{"compound": "Zr2CuGe2", "space_group": "C2/m, monoclinic", "method": "r²SCAN", "interband part of Im ε(ω) at a photon energy of 0.5 eV": 40, "interband part of Im ε(ω) at a photon energy of 0.75 eV": 27, "interband part of Im ε(ω) at a photon energy of 1 eV": 27, "interband part of Im ε(ω) at a photon energy of 1.25 eV": 26, "interband part of Im ε(ω) at a photon energy of 1.5 eV": 23, "interband part of Im ε(ω) at a photon energy of 2 eV": 20}
{"compound": "osmium diboride (OsB2)", "space_group": "P63/mmc, hexagonal", "method": "r²SCAN", "interband part of Im ε(ω) at a photon energy of 0.5 eV": 41, "interband part of Im ε(ω) at a photon energy of 0.75 eV": 34, "interband part of Im ε(ω) at a photon energy of 1 eV": 19, "interband part of Im ε(ω) at a photon energy of 1.25 eV": 19, "interband part of Im ε(ω) at a photon energy of 1.5 eV": 17, "interband part of Im ε(ω) at a photon energy of 2 eV": 15}
{"compound": "SrLa2Si6", "space_group": "P6/mmm, hexagonal", "method": "r²SCAN", "interband part of Im ε(ω) at a photon energy of 3 eV": 9.0, "interband part of Im ε(ω) at a photon energy of 5 eV": 7.7}
{"compound": "LaNi12B6", "space_group": "Cmc21, orthorhombic", "method": "r²SCAN", "interband part of Im ε(ω) at a photon energy of 0.5 eV": 84, "interband part of Im ε(ω) at a photon energy of 0.75 eV": 56, "interband part of Im ε(ω) at a photon energy of 1 eV": 42, "interband part of Im ε(ω) at a photon energy of 1.25 eV": 32, "interband part of Im ε(ω) at a photon energy of 1.5 eV": 25, "interband part of Im ε(ω) at a photon energy of 2 eV": 18}
{"compound": "MgPtTe", "space_group": "F-43m", "method": "r²SCAN", "interband part of Im ε(ω) at a photon energy of 3 eV": 10, "interband part of Im ε(ω) at a photon energy of 5 eV": 12}
{"compound": "Ru3Ga2Ge", "space_group": "Cmmm, orthorhombic", "method": "r²SCAN", "interband part of Im ε(ω) at a photon energy of 3 eV": 13, "interband part of Im ε(ω) at a photon energy of 5 eV": 6.1}
{"compound": "Rh5GeSi2", "space_group": "Pbam", "method": "r²SCAN", "interband part of Im ε(ω) at a photon energy of 0.5 eV": 52, "interband part of Im ε(ω) at a photon energy of 0.75 eV": 44, "interband part of Im ε(ω) at a photon energy of 1 eV": 34, "interband part of Im ε(ω) at a photon energy of 1.25 eV": 31, "interband part of Im ε(ω) at a photon energy of 1.5 eV": 26, "interband part of Im ε(ω) at a photon energy of 2 eV": 25}
{"compound": "CaIn2SnBi2", "space_group": "Pmc21, orthorhombic", "method": "r2SCAN+rVV10", "interband part of Im ε(ω) at a photon energy of 0.5 eV": 76, "interband part of Im ε(ω) at a photon energy of 0.75 eV": 67, "interband part of Im ε(ω) at a photon energy of 1 eV": 55, "interband part of Im ε(ω) at a photon energy of 1.25 eV": 53, "interband part of Im ε(ω) at a photon energy of 1.5 eV": 43, "interband part of Im ε(ω) at a photon energy of 2 eV": 28}
{"compound": "HfZrBiP", "space_group": "P63mc, hexagonal", "method": "r²SCAN", "interband part of Im ε(ω) at a photon energy of 3 eV": 16, "interband part of Im ε(ω) at a photon energy of 5 eV": 8.7}
{"compound": "Nb2Ni9Al", "space_group": "P4/mmm, tetragonal", "method": "r²SCAN", "interband part of Im ε(ω) at a photon energy of 3 eV": 22, "interband part of Im ε(ω) at a photon energy of 5 eV": 7.6}
{"compound": "BaMg11", "space_group": "I41/amd, tetragonal", "method": "r²SCAN", "interband part of Im ε(ω) at a photon energy of 0.5 eV": 127, "interband part of Im ε(ω) at a photon energy of 0.75 eV": 109, "interband part of Im ε(ω) at a photon energy of 1 eV": 79, "interband part of Im ε(ω) at a photon energy of 1.25 eV": 57, "interband part of Im ε(ω) at a photon energy of 1.5 eV": 33, "interband part of Im ε(ω) at a photon energy of 2 eV": 15}
{"compound": "Pd2ZrAl", "space_group": "P4/mmm, tetragonal", "method": "r²SCAN", "interband part of Im ε(ω) at a photon energy of 3 eV": 7.1, "interband part of Im ε(ω) at a photon energy of 5 eV": 9.4}
{"compound": "Ba3Pd7In2", "space_group": "R-3m, rhombohedral", "method": "r²SCAN", "interband part of Im ε(ω) at a photon energy of 3 eV": 9.9, "interband part of Im ε(ω) at a photon energy of 5 eV": 5.6}
{"compound": "ordered RhGe0.5Si0.5", "space_group": "Pmn21, orthorhombic", "method": "r²SCAN", "interband part of Im ε(ω) at a photon energy of 3 eV": 17, "interband part of Im ε(ω) at a photon energy of 5 eV": 12}
{"compound": "SrCu4Sn12", "space_group": "Im-3, cubic", "method": "r²SCAN", "interband part of Im ε(ω) at a photon energy of 3 eV": 12, "interband part of Im ε(ω) at a photon energy of 5 eV": 4.4}
{"compound": "BaCaPtAl", "space_group": "R3m, rhombohedral", "method": "r2SCAN+rVV10", "interband part of Im ε(ω) at a photon energy of 3 eV": 2.8, "interband part of Im ε(ω) at a photon energy of 5 eV": 3.6}
{"compound": "Ir2PtZn8", "space_group": "Cmmm, orthorhombic", "method": "r²SCAN", "interband part of Im ε(ω) at a photon energy of 0.5 eV": 66, "interband part of Im ε(ω) at a photon energy of 0.75 eV": 46, "interband part of Im ε(ω) at a photon energy of 1 eV": 46, "interband part of Im ε(ω) at a photon energy of 1.25 eV": 31, "interband part of Im ε(ω) at a photon energy of 1.5 eV": 26, "interband part of Im ε(ω) at a photon energy of 2 eV": 17}
{"compound": "Sr4Au2Bi5", "space_group": "P2/m, monoclinic", "method": "r2SCAN+rVV10", "interband part of Im ε(ω) at a photon energy of 0.5 eV": 40, "interband part of Im ε(ω) at a photon energy of 0.75 eV": 36, "interband part of Im ε(ω) at a photon energy of 1 eV": 31, "interband part of Im ε(ω) at a photon energy of 1.25 eV": 21, "interband part of Im ε(ω) at a photon energy of 1.5 eV": 18, "interband part of Im ε(ω) at a photon energy of 2 eV": 12}
{"compound": "SrPdCuAs2", "space_group": "P4/nmm, tetragonal", "method": "r²SCAN", "interband part of Im ε(ω) at a photon energy of 0.5 eV": 72, "interband part of Im ε(ω) at a photon energy of 0.75 eV": 41, "interband part of Im ε(ω) at a photon energy of 1 eV": 27, "interband part of Im ε(ω) at a photon energy of 1.25 eV": 22, "interband part of Im ε(ω) at a photon energy of 1.5 eV": 11, "interband part of Im ε(ω) at a photon energy of 2 eV": 4.9}
{"compound": "Sr2Mg5Zn12", "space_group": "R-3m", "method": "r²SCAN", "interband part of Im ε(ω) at a photon energy of 0.5 eV": 158, "interband part of Im ε(ω) at a photon energy of 0.75 eV": 84, "interband part of Im ε(ω) at a photon energy of 1 eV": 57, "interband part of Im ε(ω) at a photon energy of 1.25 eV": 47, "interband part of Im ε(ω) at a photon energy of 1.5 eV": 39, "interband part of Im ε(ω) at a photon energy of 2 eV": 19}
{"compound": "Hf2WPd", "space_group": "P4/mmm, tetragonal", "method": "r²SCAN", "interband part of Im ε(ω) at a photon energy of 0.5 eV": 55, "interband part of Im ε(ω) at a photon energy of 0.75 eV": 46, "interband part of Im ε(ω) at a photon energy of 1 eV": 31, "interband part of Im ε(ω) at a photon energy of 1.25 eV": 26, "interband part of Im ε(ω) at a photon energy of 1.5 eV": 20, "interband part of Im ε(ω) at a photon energy of 2 eV": 21}
{"compound": "V2CrFe", "space_group": "P4/mmm, tetragonal", "method": "r²SCAN", "interband part of Im ε(ω) at a photon energy of 3 eV": 28, "interband part of Im ε(ω) at a photon energy of 5 eV": 9.9}
{"compound": "TiPt7Ge2", "space_group": "I4/mmm", "method": "r²SCAN", "interband part of Im ε(ω) at a photon energy of 0.5 eV": 46, "interband part of Im ε(ω) at a photon energy of 0.75 eV": 27, "interband part of Im ε(ω) at a photon energy of 1 eV": 25, "interband part of Im ε(ω) at a photon energy of 1.25 eV": 32, "interband part of Im ε(ω) at a photon energy of 1.5 eV": 42, "interband part of Im ε(ω) at a photon energy of 2 eV": 30}
{"compound": "Y3In3Al2", "space_group": "Cmcm, orthorhombic", "method": "r²SCAN", "interband part of Im ε(ω) at a photon energy of 0.5 eV": 63, "interband part of Im ε(ω) at a photon energy of 0.75 eV": 41, "interband part of Im ε(ω) at a photon energy of 1 eV": 31, "interband part of Im ε(ω) at a photon energy of 1.25 eV": 25, "interband part of Im ε(ω) at a photon energy of 1.5 eV": 21, "interband part of Im ε(ω) at a photon energy of 2 eV": 20}
{"compound": "Pt4Cu3", "space_group": "C2/m, monoclinic", "method": "r²SCAN", "interband part of Im ε(ω) at a photon energy of 0.5 eV": 118, "interband part of Im ε(ω) at a photon energy of 0.75 eV": 94, "interband part of Im ε(ω) at a photon energy of 1 eV": 76, "interband part of Im ε(ω) at a photon energy of 1.25 eV": 51, "interband part of Im ε(ω) at a photon energy of 1.5 eV": 37, "interband part of Im ε(ω) at a photon energy of 2 eV": 22}
{"compound": "Li2PaPt2", "space_group": "R-3m, rhombohedral", "method": "r²SCAN", "interband part of Im ε(ω) at a photon energy of 3 eV": 13, "interband part of Im ε(ω) at a photon energy of 5 eV": 9.8}
{"compound": "VCoRhGa", "space_group": "F-43m, cubic", "method": "r²SCAN", "interband part of Im ε(ω) at a photon energy of 0.5 eV": 3.6, "interband part of Im ε(ω) at a photon energy of 0.75 eV": 31, "interband part of Im ε(ω) at a photon energy of 1 eV": 45, "interband part of Im ε(ω) at a photon energy of 1.25 eV": 27, "interband part of Im ε(ω) at a photon energy of 1.5 eV": 16, "interband part of Im ε(ω) at a photon energy of 2 eV": 25}
{"compound": "Co2NiAl4", "space_group": "R-3m, rhombohedral", "method": "r²SCAN", "interband part of Im ε(ω) at a photon energy of 3 eV": 7.1, "interband part of Im ε(ω) at a photon energy of 5 eV": 9.8}
{"compound": "Y3ZrO", "space_group": "Pm-3m", "method": "r²SCAN", "interband part of Im ε(ω) at a photon energy of 3 eV": 9.7, "interband part of Im ε(ω) at a photon energy of 5 eV": 3.9}
{"compound": "Ti4C3Sb", "space_group": "P63/mmc, hexagonal", "method": "r²SCAN", "interband part of Im ε(ω) at a photon energy of 0.5 eV": 61, "interband part of Im ε(ω) at a photon energy of 0.75 eV": 44, "interband part of Im ε(ω) at a photon energy of 1 eV": 37, "interband part of Im ε(ω) at a photon energy of 1.25 eV": 27, "interband part of Im ε(ω) at a photon energy of 1.5 eV": 23, "interband part of Im ε(ω) at a photon energy of 2 eV": 15}
{"compound": "ZrCuGa2", "space_group": "P4/mmm, tetragonal", "method": "r²SCAN", "interband part of Im ε(ω) at a photon energy of 0.5 eV": 23, "interband part of Im ε(ω) at a photon energy of 0.75 eV": 22, "interband part of Im ε(ω) at a photon energy of 1 eV": 22, "interband part of Im ε(ω) at a photon energy of 1.25 eV": 20, "interband part of Im ε(ω) at a photon energy of 1.5 eV": 17, "interband part of Im ε(ω) at a photon energy of 2 eV": 15}
{"compound": "Zr3PdGa3", "space_group": "C2/m", "method": "r²SCAN", "interband part of Im ε(ω) at a photon energy of 0.5 eV": 61, "interband part of Im ε(ω) at a photon energy of 0.75 eV": 46, "interband part of Im ε(ω) at a photon energy of 1 eV": 34, "interband part of Im ε(ω) at a photon energy of 1.25 eV": 25, "interband part of Im ε(ω) at a photon energy of 1.5 eV": 21, "interband part of Im ε(ω) at a photon energy of 2 eV": 15}